When MnFeAsCl (P3m1) (pressurized to 4 GPa) is calculated with GGA-PBEsol, the total magnetic moment per atom is 1.2 μB/atom. We ran GGA-PBE on monoclinic AlBiFe2O6 (No. 12) (remark: not the ground state) and found that its total magnetic moment per atom is 0.5 μB/atom. We ran GGA-PBE on TiNbO<sub>4</sub> (P-4m2) and found that its total magnetic moment per atom is 0.2 μB/atom. We ran r²SCAN on LuV<sub>4</sub>Ag<sub>3</sub>O<sub>12</sub> (C2/m) and found that its total magnetic moment per atom is 0.0 μB/atom. We ran PBE+U on FeMn<sub>2</sub>As<sub>2</sub>O<sub>9</sub> (I4cm) and found that its total magnetic moment per atom is 1.0 μB/atom. We ran r2SCAN+rVV10 on H2CoO2 (P-3m1) (+1.6% biaxial strain in the (0001) plane) and found that its total magnetic moment per atom is 0.6 μB/atom. We ran r2SCAN+rVV10 on VWN<sub>2</sub>Se<sub>2</sub> (P4/mmm) and found that its total magnetic moment per atom is 0.3 μB/atom. When Li<sub>2</sub>IrMoO<sub>6</sub> (R-3) is calculated with GGA-PBE, the total magnetic moment per atom is 0.1 μB/atom. We ran GGA-PBEsol on Re<sub>2</sub>Co<sub>4</sub>TlGa (R-3m) (remark: not the ground state) and found that its total magnetic moment per atom is 0.4 μB/atom. When Eu<sub>2</sub>Cu<sub>9</sub>Co<sub>3</sub>As<sub>7</sub> (P-6) is calculated with PBE+U, the total magnetic moment per atom is 0.7 μB/atom. We ran r²SCAN on CoRhBO4 (Pnma) and found that its total magnetic moment per atom is 0.0 μB/atom. We ran vdW-DF2 on MoVS<sub>3</sub>Se (P3m1) (uniaxial [1-100] strain of +1.5%, laterally clamped) and found that its total magnetic moment per atom is 0.1 μB/atom. When SrMnSbF (P4/nmm) (under biaxial strain of +1.5% in the (001) plane, other dimensions fixed) is calculated with GGA-PBE, the total magnetic moment per atom is 0.0 μB/atom. When KCuVN<sub>2</sub> (P-4m2) is calculated with r²SCAN, the total magnetic moment per atom is 0.2 μB/atom. When MnFeNi<sub>2</sub> (C2/m) (ε_[100] = +1%, uniaxial) is calculated with GGA-PBE (remark: not the ground state), the total magnetic moment per atom is 1.4 μB/atom. When Nb<sub>2</sub>CuCo (P4/mmm) (ε_[110] = -1%, uniaxial) is calculated with GGA-PBE, the total magnetic moment per atom is 0.0 μB/atom.